Calculated properties

We ran DFT-PBEsol on Cu2NiO4Si (space group P2/m) (+0.8% [001] uniaxial strain) and found that its magnetic moment per atom is 0.25 μB/atom.